Computed values

According to PW91, C1 Ti1 W1 in No. 160 has a formation energy of -0.4 eV/atom. At the PBE level, Cu1 Ir1 in No. 123 shows a formation energy of 0.3 eV/atom. At the r²SCAN level, Be1 S1 Te4 in No. 82 shows a formation energy of 0.1 eV/atom. At the PBE level, CoRuAl2 in P4/mmm (1 + 1 superlattice) shows a formation energy of -0.6 eV/atom.